* hexagonal Ta<sub>2</sub>AlC(0001)/rhombohedral Ga<sub>2</sub>O<sub>3</sub>(01-12) interface: r2SCAN+rVV10 shortest interatomic distance across the interface 2.01 Å, potential step due to the interface dipole 0.83 eV